With RPBE, we obtain for H diffusion along the Σ3 (110) twist grain boundary in bcc Mo (remark: the same calculation in r2SCAN missed its lab check) an energy penalty for substitutional occupancy by H relative to its most stable state there of 2.03 eV and an excess energy of H on an interstitial site over the most favorable H configuration there of 0.00 eV.
With RPBE, we obtain for hydrogen grain boundary diffusion in fcc copper at the Σ9 (221)[11̄0] symmetric tilt GB (remark: the same calculation in r2SCAN missed its lab check) an energy penalty for substitutional occupancy by H relative to its most stable state there of 0.49 eV and an excess energy of H on an interstitial site over the most favorable H configuration there of 0.00 eV.
Calculations on hydrogen interfacial diffusion at the coincidence-lattice interface of Ir(111) against Si₃N₄(0001) in its β phase (matched at 25:3 surface cells, rotated by 30°, Si3N4 strained by 3.2% and 3.2%) with PBEsol (remark: the same calculation in r2SCAN missed its lab check; an idealized interface) yield an energy penalty for substitutional occupancy by H relative to its most stable state there of 1.35 eV.